Computed values

Task: estimate the r2SCAN+rVV10 result for a surface Ru atom (bonded to 12 Ru; 2.0 Å below the surface's top heavy atom; one of 16 alike) of bare Ru(0001).
Answer: shortest bond length Ru-Ru 2.57 Å and longest bond length Ru-Ru 2.70 Å